Calculated properties

| Crystal | Space group | System | Theory | Remark | ΔE_sub [eV] |
|---|---|---|---|---|---|
| ZnMoO4 (zinc molybdate) | C2/m | nitrogen on the oxygen site (site 3 of 5), 1 in every 16 substituted | PBEsol | - | 4.55 |
| pyrite-type ruthenium dioxide | - | arsenic on the oxygen site, 1 in every 16 substituted | SevenNet-0 (machine-learned potential) | - | 4.17 |
| MoSSe | P3m1 | bismuth on the selenium site (site 3 of 3), 1 in every 12 substituted | r2SCAN+D3(BJ) | - | 2.27 |
| Ga8Te2Se5S | P1 | chlorine on the tellurium site (site 2 of 2), 1 in every 4 substituted | HSE06+D3(BJ) | doubtful: it includes the strain energy of another functional's geometry | 0.15 |
| Zr4NiGe | I422 | Sn substituting for Ge, 1 in 4 | r2SCAN+SOC | doubtful: it includes the strain energy of another functional's geometry | 1.18 |
| Hf2ZrSe2Te4 | P3m1 | antimony on the selenium site (next to 3 Zr), 1 in every 8 substituted | r2SCAN | doubtful: it includes the strain energy of another functional's geometry | 2.38 |
| Pb5SnS5Se | P3m1 | chlorine on the selenium site, 1 in every 4 substituted | r2SCAN+rVV10 | doubtful | -0.44 |
| LaRhSn | P31m | gallium on the tin site, 1 in every 9 substituted | r2SCAN | - | 0.37 |
| Ta2Ru5As | Pbam | Nb substituting for Ta, 1 in 8 | PET-OMat-S (machine-learned potential) | - | 0.30 |
| ZnAl3 | C2/m | cadmium on the zinc site, 1 in every 9 substituted | HSE06 | - | 0.34 |
| In5AlAs2Sb4 | P1 | Te substituting for Sb (site 2 of 4), 1 in 12 | TM | doubtful: it includes the strain energy of another functional's geometry | -0.13 |
| Ca2GaAl2 | C2/m | tin on the gallium site, 1 in every 6 substituted | LDA | doubtful: it includes the strain energy of another functional's geometry | -0.10 |
| RbAgZnSe2 | C2/m | cadmium on the silver site, 1 in every 6 substituted | PBEsol | - | 0.77 |
| MgRh2PdB | P2/m | copper on the palladium site, 1 in every 6 substituted | HSE06 | doubtful: it includes the strain energy of another functional's geometry | 0.30 |
| Cu2Al2S3Te | C2 | arsenic on the tellurium site, 1 in every 4 substituted | r2SCAN | - | 0.76 |
| HfSnS2Se2 | C2 | arsenic on the sulfur site (3-fold site), 1 in every 8 substituted | r2SCAN | - | 1.86 |
| YCu3Ga2 | Cmmm | Zn substituting for Cu (8-fold site), 1 in 18 | OFR2 | doubtful: it includes the strain energy of another functional's geometry | -0.10 |
| Sc2NiAl8 | P4/mmm | Ti substituting for Sc, 1 in 8 | HSE06 | - | 0.43 |
| Cr3Si-type triniobium aluminide | - | yttrium on the niobium site, 1 in every 24 substituted | r2SCAN+SOC | doubtful: it includes the strain energy of another functional's geometry | 1.09 |
| Rb2TiF5 | P4/mmm | tin on the titanium site, 1 in every 4 substituted | TM | doubtful: it includes the strain energy of another functional's geometry | 3.99 |
| Rb2FeSe2O6 | R-3m | indium on the iron site, 1 in every 4 substituted | PBEsol | - | -0.20 |
| SrYAgSe3 | Cmcm | bromine on the selenium site (5-fold site), 1 in every 18 substituted | r2SCAN+D3(BJ)-ATM+SOC | doubtful: it includes the strain energy of another functional's geometry | 0.81 |
| Hf7C3 | R-3m | scandium on the hafnium site (site 2 of 4), 1 in every 28 substituted | PBEsol | - | 0.88 |
| Cd3Hg5Se8 | Pm | Zn substituting for Cd (site 1 of 3), 1 in 6 | MS1 | doubtful: it includes the strain energy of another functional's geometry | 0.00 |